First-principles data

We ran DFT (r2SCAN) on HfO<sub>6</sub>S in Pnma and found that its field gradient Vzz (Hf) is 5.53 ×10²¹ V/m², its field gradient's asymmetry (Hf) is 0.51, its quadrupole coupling size (Hf) is 451 MHz, its highest NQR line (Hf) is 94.0 MHz, its field gradient Vzz (S) is 0.44 ×10²¹ V/m² and its field gradient's asymmetry (S) is 0.80.